* nickel silicide NiSi<sub>2</sub> in Fm-3m, substitutional Ti on the Si site: RPBE (remark: not checked against measurements; the real crystal may never be dilute in its defects) ΔE<sub>f</sub> relative to the most stable Ti site (Si-rich limit set by E<sub>f</sub> = 0 for a native defect) 0.69 eV